Computed values

According to HSE06 hybrid DFT, Bi4SbSi5O18 (space group Pm, no. 6) has a calculated band gap Eg of 1.87 eV.